DFT results

bixbyite In2O3 in Ia-3, Bi on In's site, charge +1, spin 1/2, on the In site with 6 O at a mean 2.19 Å, about C2 symmetry, nucleus: Bi with 6 O at 2.17 to 2.25 Å, part of the defect and with the most spin by r2SCAN on HSE06 geometries (remark: the isotropic part lacks core polarization) -> ²⁰⁹Bi isotropic hyperfine parameter a 24702 MHz, anisotropic ²⁰⁹Bi hyperfine constant b (A∥ = a + 2b) 8.84 MHz